DFT results

1. HCl adsorbed on Si-terminated NbSi2(10-12) precovered with 13.7 O per nm², surface cell area 1.53 nm²: rev-vdW-DF2 (remark: the surface itself rearranges; the layer rearranges into a lower form than its reference; an adsorbed state may be short-lived; only a state on top of the layer, and a chemisorbed one may have been missed; may include a further rebuilding of the surface) d_Cl–H of the adsorbed species 1.30 angstrom
2. In diffusion along the (11-21)[1-100] symmetric tilt grain boundary in hcp Ru: DFT-r2SCAN (remark: this method missed its lab check) E_seg relative to the most stable bulk Ru site (negative = bound) -0.54 eV
3. amorphous In-Ga-O with In:Ga = 2:1, O atom (bonded to 3 In and 1 Ga; 3.90 Å from the defect) at interstitial H (charge -1; as H on metal; nearest metals In at 1.8 Å, In at 2.0 Å, In at 3.0 Å, In at 3.4 Å and Ga at 3.5 Å): LAK on r2SCAN geometries (remark: such values missed their lab check; a learned potential made the glass; usually not the lowest form at this charge; includes a lasting rearrangement of the glass) NQCC C_Q for ¹⁷O -3.05 MHz
4. reaction SiCl* + H* → HCl* + Si* on Ni-terminated δ-Ni2Si(100) (axes b < a < c) precovered with 15.3 Si per nm², surface cell area 1.05 nm²: rev-vdW-DF2 (remark: this method missed its lab check on clean surfaces' barriers; the barrier may be too high, as the path starts above the reactants' lowest state) reverse barrier referenced to the products adsorbed separately 0.48 eV
5. rock-salt MgO, Sn replacing Mg (Sn_{Mg}), total magnetization (μB): 1 for q = +1, 0 for q = 0: DFT-r2SCAN (remark: one charge is never the lowest (negative U); such energies were too low in their lab check) photon energy of vertical emission on electron capture at charge +1, if radiative 0.79 eV, vertical photoionisation energy for electron release from charge state 0 3.41 eV, vertical PL energy, valence band hole captured by the defect at q = 0 2.28 eV, vertical excitation energy from the VBM to the defect level, initial charge state +1 4.90 eV
6. alpha-Al2O3 (R-3c), interstitial Pt, net spin 0 μB at charge 0 and 1 μB at charge -1, in a metastable form at charge 0: HISS (remark: one charge is never the lowest (negative U); such values missed their lab check) vertical photoionisation energy for electron release from charge state -1 3.73 eV, vertical PL energy, valence band hole captured by the defect at q = -1 5.71 eV
7. gas-phase protolysis PtH(CH3)2Cp + H2 → PtH2(CH3)Cp + CH4: transition-state theory with Eckart tunneling on r2SCAN-D4//ωB97X-D3(BJ) (remark: the same calculation in ωB97M-V missed its lab check on rates; part of the path wasn't followed, so the barrier may be higher) log₁₀ of the second-order rate constant (cm³ molecule⁻¹ s⁻¹) in the infinite-pressure limit at 100 °C -35.6, log₁₀ of the second-order rate constant (cm³ molecule⁻¹ s⁻¹) in the infinite-pressure limit at 200 °C -30.6, log₁₀ of the second-order rate constant (cm³ molecule⁻¹ s⁻¹) in the infinite-pressure limit at 300 °C -27.4, log₁₀ of the second-order rate constant (cm³ molecule⁻¹ s⁻¹) in the infinite-pressure limit at 400 °C -25.1
8. product complex of the gas-phase abstraction Ru(acac)2(CO)2 + OH → Ru(CH3C(O)CHC(CH2)O)(acac)(CO)2 + H2O, doublet; acac: acetylacetonate: PW6B95-D3(BJ)//ωB97X-D3(BJ) (remark: not checked against measurements) enthalpy relative to the separated reactants at 298 K -126.8 kJ mol⁻¹
9. Q³ α-cristobalite SiO2(101) surface (4.9 SiOH nm⁻²), band of the rock of CH3 bonded to Si (the highest in wavenumber of 3 such; 3 modes per cell) at the reacting site after the step Hf-O-H* + SiMe3(NMe2) → Hf-O-SiMe3* + HNMe2 (earlier: HfCl4 binds at O-H and loses Cl as HCl, then H2O replaces the grafted group's Cl with OH, releasing HCl (three times)), cell area 1.6 nm²: rev-vdW-DF2 (remark: not checked against measurements; another conformer than in r2SCAN+rVV10; the product may have lower forms) IR intensity per cell with the field normal to the surface 90 km/mol
10. wurtzite AlN (P63mc), Ca on Al's site next to Zr on Al's site, charge -1, spin 1/2, about Cs symmetry, nucleus: Ca with 4 N at 2.19 to 2.26 Å, part of the defect, 3.23 Å from the atom with the most spin: DFT-HSE06 (remark: the isotropic part lacks core polarization) ⁴³Ca Fermi-contact hyperfine constant 0.90 MHz, anisotropic ⁴³Ca hyperfine constant b (A∥ = a + 2b) -0.71 MHz
11. amorphous In-Zn-O with In:Zn = 1:5, Zn atom (with a share of the trapped electrons; neighbours O at 1.93, 2.00 and 2.05 Å; nearest metal Zn at 2.43 Å; 4.16 Å from the defect) at interstitial H (charge -1; as a hydroxyl; nearest metals Zn at 2.4 Å, Zn at 2.4 Å, Zn at 2.5 Å, Zn at 2.6 Å and Zn at 2.6 Å): DFT-r2SCAN (remark: not checked against measurements; a learned potential made the glass; it may ionize in a larger cell; metals trap two of the electrons, and in HSE06 such forms are almost never as stable as charge +1; includes a lasting rearrangement of the glass; without the cell's charged background, about 0.2 eV higher per unit of positive charge; with the core hole its sign may differ) initial-state Zn 1s core-level binding energy shift relative to the Zn average in the defect-free film 0.48 eV, initial-state chemical shift of the Zn 1s XPS binding energy from the same atom's defect-free value 0.33 eV
12. wurtzite Al0.75Sc0.25N with Si on 2.08% of the cation sites and C on 2.08% of the anion sites, stress-free, one quasi-random Al35Sc12SiCN47 cell, uniform polarization reversal through the layered hexagonal structure: DFT-r2SCAN (remark: the same calculation in r2SCAN+rVV10 missed its lab check; real films switch at far lower fields) intrinsic coercive field from max. dE/dP along the path, forward switching 18.1 MV/cm, backward-switching intrinsic Ec, from the steepest gradient of the energy–polarization path 17.5 MV/cm
13. Mo (Im-3m), pair of an off-centre F in a vacant Mo site and a substitutional S on the Mo site, periodic simulation cell of 108 sites: RPBE on rescaled r2SCAN geometries (remark: the same calculation in r2SCAN missed its lab check on indium's pairs in Cu and Ag; may include binding to the vacancy beside F; the two sharing one site, which wasn't tried, may be lower) maximum binding energy among the configurations examined (attraction positive) 1.119 eV
14. zinc-blende GaAs, vacancy-C pair (V_{As}–C_{As}), charge +1, spin 1/2, about Cs symmetry, nucleus: Ga with 4 As at 2.45 to 2.47 Å, 3.99 Å from the atom with the most spin: r2SCAN on HSE06 geometries (remark: this charge is never the stable one; the isotropic part lacks core polarization; in a test radical the isotropic part was over 25% off the all-electron value) isotropic hf interaction constant a of ⁶⁹Ga 44.0 MHz, b(⁶⁹Ga) (axial hf term, A∥ = a + 2b) 4.28 MHz
15. clean monoclinic ZrO2(-111), ordered monolayer of the thiol C11H22S (R-SH → RS* + H*, R = undec-10-enyl, H* on a surface anion), surface density 2.25 molecules per nm², 1 in each cell: BEEF-vdW on rev-vdW-DF2 geometries (remark: not checked against measurements) reaction energy per molecule relative to the uncoated surface and gas-phase molecules (negative = favorable) -1.63 eV
16. β-Si3N4 (10-10) facet functionalized with NH2 at 4.5/nm² and NH at 4.5/nm², Si atom (bonded to 2 H and 2 Cl, and to 2 N of the surface) of intact adsorbed SiH2Cl2, at a coverage of 0.76/nm²: r2SCAN ΔSCF on r2SCAN+rVV10 geometries (remark: its lab check passed, but had no case like this) BE(Si 2p3/2) relative to E_vac of the surface prior to adsorption (single-line experimental calibration) 105.38 eV, Si 2p3/2 BE shift from the substrate signal -0.18 eV, initial-state part of BE(Si 2p3/2) − BE(substrate Si 2p3/2) -0.11 eV, screening component of the substrate-referenced silicon 2p3/2 binding-energy shift -0.07 eV
17. IrO2 (P42/mnm), Sb diffusion by exchange with a vacancy, Ir-site species + V_Ir pair, chemical-potential range cut off by elemental precipitation or spontaneous vacancies, stability against other compounds not imposed: DFT-r2SCAN (remark: this method missed its lab check; a structure wasn't relaxed in its final electronic state; diffusion in real samples may be far faster) Q with thermal equilibrium vacancies (Ir-rich limit) 8.61 eV, Q with thermal equilibrium vacancies (O-rich limit) 5.75 eV
18. cubic In2O3, O-Si pair (O_{i}–Si_{In}), charge -1, C1 symmetry, local vibrational mode: the 5th highest of 6 found about its light atoms, mostly of atoms other than the defect's Si and O: DFT-r2SCAN (remark: its lab check passed, but had no case like this; further local modes may be missing) wave number within the harmonic approximation 684 1/cm, ω_harm (¹⁶O→¹⁸O at defect O) 683 1/cm, ω_harm (¹⁶O → ¹⁸O at an O 2.48 Å from the defect O) 661 1/cm
19. m-HfO2, N-Ba pair (N_{O}–Ba_{Hf}), ground-state configuration in each charge state: DFT-r2SCAN (remark: not checked against measurements) relaxation volume of the defect with charge +3, electron chemical potential at the VBM 16.7 Å³, V_rel (q = +3, EF = CBM) 19.3 Å³, change in formation energy per unit tensile biaxial strain in the (001) plane for charge state +3 with the Fermi level at the valence band maximum -316 meV/%, strain derivative of the defect formation energy under uniaxial tension along [100], charge state +3, Fermi level at the VBM -25 meV/%
20. clean copper (100) surface, ordered monolayer of the alkyne C12H5F17 (R-C≡CH → RCC* + ½ H2, R = 1H,1H,2H,2H-perfluorodecyl), surface density 2.25 molecules per nm², 1 in each cell: BEEF-vdW on rev-vdW-DF2 geometries (remark: not checked against measurements) reaction energy per molecule relative to the uncoated surface and gas-phase molecules (negative = favorable) -1.33 eV, Φ_bare 4.73 eV
21. Si(NHSiH3)(NH2)2-NHSiH3 + NH4⁺/HF2⁻ reaction in water (Si–N cleavage, silicon nitride cluster model), associative mechanism, 3 additional explicit waters, preformed etchant complex at 1 mol/L: r2SCAN-D4/SMD//B3LYP-D4 (remark: this method missed its lab check) Gibbs free energy of the reactant complex relative to the separated reactants at 25 °C 6.0 kJ mol⁻¹, free energy of the Si–F bond-forming transition state TS1 relative to the isolated reactants at 25 °C 14.3 kJ mol⁻¹, ΔG of the first intermediate (adduct) vs. separated reactants at 25 °C -50.3 kJ mol⁻¹, ΔG of TS2 vs. separated reactants (H transfer, 25 °C) -39.0 kJ mol⁻¹, second-intermediate free energy referenced to the free reactants (adduct, 25 °C) -36.8 kJ mol⁻¹, Gibbs energy of the third activated complex (Si-F bond forming) minus the summed Gibbs energies of the individual reactants at 25 °C -4.3 kJ mol⁻¹
22. diamond cubic Si, Te-Te pair (Te_{Si}–Te_{Si}), ground-state configuration in each charge state: DFT-HSE06 relaxation volume of the defect with charge +1, electron chemical potential at the VBM 24.2 Å³, V_rel (q = +1, EF = CBM) 21.3 Å³, change in formation energy per unit tensile biaxial strain in the (001) plane for charge state +1 with the Fermi level at the valence band maximum -186 meV/%, lowest slope of formation energy vs. tensile strain among defect orientations, uniaxial stress along [110], charge +1, Fermi level at the valence band maximum -102 meV/%, maximum strain derivative of the defect formation energy over orientations, uniaxial tension along [110], charge state +1, Fermi level at the VBM -72 meV/%
23. Ir interstitial defect in hydrogenated amorphous silicon nitride with excess Si (SiN:H, 13 at.% H), defect charge +1, EF at mid-gap, mean over cells (lowest-energy site in each): HSE06 on r2SCAN geometries (remark: not checked against measurements; the glass is a bond-switching model; the glass settled further in some cells) dissolution energy with respect to a free Ir atom -5.95 eV
24. gas-phase protolysis Nb((CH3)3CN)(N(CH3)2)3 + CH3OH → Nb((CH3)3CN)(N(CH3)2)2(CH3O) + HN(CH3)2: ωB97M-V//ωB97X-D3(BJ) Eckart tunnelling correction κ for the highest-energy TS at 100 °C 1, Eckart tunnelling correction κ for the highest-energy TS at 200 °C 1, Eckart tunnelling correction κ for the highest-energy TS at 300 °C 1, Eckart tunnelling correction κ for the highest-energy TS at 400 °C 1